Formula  Method  Remark  Shortest adsorbate-to-substrate Al–Co bond distance [Å]  Shortest aluminum-aluminum bond from adsorbate to surface [Å]  Shortest adsorbate-to-substrate I–Co bond distance [Å]  Shortest adsorbate-to-substrate I–Al bond distance [Å]  Al–I bond length in the adsorbate [Å]
AlI2 adsorbed on Al/Co-terminated CoAl(110)  rev-vdW-DF2  a bond is so stretched that an adsorbate may be little more than its pieces; some starts fell apart, so it may be short-lived  2.23  2.81  2.56  3.04  2.49